Calculations on IrPdSi (F-43m) with LDA (VWN) yield an electronic density of states near the Fermi level (within about 0.2 eV) of 0.361 states/eV per atom and a ⟨v_F⟩ of 8.345 10⁵ m/s.
With PBEsol, we obtain for Cr3MnAl2 (P4mm) (on the lattice of Cr3MnGa2) (remark: without LO-TO splitting) an ω_max(Γ) of 420 1/cm.
With PET-OMAD-S (machine-learned potential), we obtain for CNTaTi3 (Imm2, No. 44) an E_f of -1.03 eV atom⁻¹.
Calculations on NiPdSi4 (R-3m, No. 166) with r²SCAN yield an E_f of -0.22 eV atom⁻¹.